Simulation summary

Within r²SCAN+U shifted to the HSE06 gap, Ba₄FeRuO₈ in Cmmm is found to have a refractive index at long wavelengths of 2.28, an electronic permittivity of 5.19, a refractive index at 589 nm of 2.49, a birefringence at long wavelengths of 0.033, a birefringence at 589 nm of 0.102 and an onset of direct absorption at 1 per μm of 2.22 eV.
La₃Y₅Se₈ in R3̄m was studied in r²SCAN+rVV10, where its field gradient Vzz (La) equals -1.28 ×10²¹ V/m², its field gradient's asymmetry (La) equals 0.47, its quadrupole coupling size (La) equals 6.36 MHz and its highest NQR line (La) equals 1.33 MHz.